Task: estimate the RPBE result for diffusion of the pair of substitutional Ti and a vacancy on Ni sites along the Σ5 (310)[001] symmetric tilt grain boundary in CsCl-type NiAl (remark: not checked against measurements).
Answer: defect formation energy at the boundary minus that of the same defect in bulk NiAl -1.72 eV

Q: What does r2SCAN meta-GGA give for diffusion of the Ni self-interstitial along the coincidence interface of NiAl(110) with Ta-terminated WC-type TaN(0001) (matched at 13:20 surface cells, rotated by 16.1°, TaN strained by 1.5% and -0.6%) (remark: this method missed its lab check; an idealized interface)?
A: The defect formation energy at the boundary minus that of the same defect in bulk NiAl is -2.70 eV.